DFT results

TiNiSi-type TiPtGe / DFT (r2SCAN) / interband part of Im ε(ω) at a photon energy of 0.5 eV 39 / interband part of Im ε(ω) at a photon energy of 0.75 eV 34 / interband part of Im ε(ω) at a photon energy of 1 eV 39 / interband part of Im ε(ω) at a photon energy of 1.25 eV 39 / interband part of Im ε(ω) at a photon energy of 1.5 eV 33 / interband part of Im ε(ω) at a photon energy of 2 eV 22
La$_2$RuGe$_3$ [Fmmm, no. 69] / DFT (r2SCAN) / interband part of Im ε(ω) at a photon energy of 0.5 eV 47 / interband part of Im ε(ω) at a photon energy of 0.75 eV 34 / interband part of Im ε(ω) at a photon energy of 1 eV 24 / interband part of Im ε(ω) at a photon energy of 1.25 eV 19 / interband part of Im ε(ω) at a photon energy of 1.5 eV 21 / interband part of Im ε(ω) at a photon energy of 2 eV 16
Sc$_2$TiNbN$_4$ [P2/m, no. 10] / DFT (r2SCAN) / interband part of Im ε(ω) at a photon energy of 3 eV 3.0 / interband part of Im ε(ω) at a photon energy of 5 eV 6.0
YNi4As2 [P42/mnm] / DFT (r2SCAN) / interband part of Im ε(ω) at a photon energy of 0.5 eV 95 / interband part of Im ε(ω) at a photon energy of 0.75 eV 54 / interband part of Im ε(ω) at a photon energy of 1 eV 27 / interband part of Im ε(ω) at a photon energy of 1.25 eV 24 / interband part of Im ε(ω) at a photon energy of 1.5 eV 19 / interband part of Im ε(ω) at a photon energy of 2 eV 14
Zr$_2$Cu$_3$Ga [Fmmm, no. 69] / DFT (r2SCAN) / interband part of Im ε(ω) at a photon energy of 0.5 eV 63 / interband part of Im ε(ω) at a photon energy of 0.75 eV 39 / interband part of Im ε(ω) at a photon energy of 1 eV 30 / interband part of Im ε(ω) at a photon energy of 1.25 eV 27 / interband part of Im ε(ω) at a photon energy of 1.5 eV 25 / interband part of Im ε(ω) at a photon energy of 2 eV 20
SrCa$_2$Ge$_4$ [Immm, no. 71] / DFT (r2SCAN) / interband part of Im ε(ω) at a photon energy of 3 eV 15 / interband part of Im ε(ω) at a photon energy of 5 eV 6.8
Li4PdCd [Cmcm] / DFT (r2SCAN) / interband part of Im ε(ω) at a photon energy of 0.5 eV 48 / interband part of Im ε(ω) at a photon energy of 0.75 eV 25 / interband part of Im ε(ω) at a photon energy of 1 eV 25 / interband part of Im ε(ω) at a photon energy of 1.25 eV 13 / interband part of Im ε(ω) at a photon energy of 1.5 eV 8.2 / interband part of Im ε(ω) at a photon energy of 2 eV 4.8
HfPd$_5$Sb [P4/mmm, no. 123] / DFT (r2SCAN) / interband part of Im ε(ω) at a photon energy of 3 eV 16 / interband part of Im ε(ω) at a photon energy of 5 eV 7.8
Ca$_3$Sn$_2$N$_2$ [I4/mmm, no. 139] / DFT (r2SCAN) / interband part of Im ε(ω) at a photon energy of 3 eV 9.6 / interband part of Im ε(ω) at a photon energy of 5 eV 5.7
Sr$_2$Pd$_2$Ga [Fdd2, no. 43] / DFT (r2SCAN) / interband part of Im ε(ω) at a photon energy of 0.5 eV 71 / interband part of Im ε(ω) at a photon energy of 0.75 eV 51 / interband part of Im ε(ω) at a photon energy of 1 eV 38 / interband part of Im ε(ω) at a photon energy of 1.25 eV 29 / interband part of Im ε(ω) at a photon energy of 1.5 eV 19 / interband part of Im ε(ω) at a photon energy of 2 eV 11
AgSnTeSe [R$\bar{3}$m, no. 166] / r2SCAN+rVV10 / interband part of Im ε(ω) at a photon energy of 0.5 eV 11 / interband part of Im ε(ω) at a photon energy of 0.75 eV 8.8 / interband part of Im ε(ω) at a photon energy of 1 eV 8.2 / interband part of Im ε(ω) at a photon energy of 1.25 eV 5.8 / interband part of Im ε(ω) at a photon energy of 1.5 eV 7.0 / interband part of Im ε(ω) at a photon energy of 2 eV 9.4
AgHg$_6$F$_{12}$ [R$\bar{3}$, no. 148] / DFT (r2SCAN) / interband part of Im ε(ω) at a photon energy of 3 eV 0.31 / interband part of Im ε(ω) at a photon energy of 5 eV 1.3
HfIrPdAl [F$\bar{4}$3m, no. 216] / DFT (r2SCAN) / interband part of Im ε(ω) at a photon energy of 3 eV 9.2 / interband part of Im ε(ω) at a photon energy of 5 eV 12
Zr$_2$NiPd [Amm2, no. 38] / DFT (r2SCAN) / interband part of Im ε(ω) at a photon energy of 3 eV 16 / interband part of Im ε(ω) at a photon energy of 5 eV 11
Zr$_2$PdZn$_3$ [Fmmm, no. 69] / DFT (r2SCAN) / interband part of Im ε(ω) at a photon energy of 0.5 eV 53 / interband part of Im ε(ω) at a photon energy of 0.75 eV 39 / interband part of Im ε(ω) at a photon energy of 1 eV 33 / interband part of Im ε(ω) at a photon energy of 1.25 eV 36 / interband part of Im ε(ω) at a photon energy of 1.5 eV 35 / interband part of Im ε(ω) at a photon energy of 2 eV 26
La$_2$RuAg [Fm$\bar{3}$m, no. 225] / DFT (r2SCAN) / interband part of Im ε(ω) at a photon energy of 3 eV 18 / interband part of Im ε(ω) at a photon energy of 5 eV 7.0